| Formula | Symmetry | Method | Result |
|---|---|---|---|
| copper(I) dicyanamide | Cmcm, orthorhombic | r2SCAN+D3(BJ) | ΔHf 0.30 eV/atom |
| Nb₂Ta₆Ti | P3̄m1, trigonal | DFT-r2SCAN | computed E_gap 0.00 eV |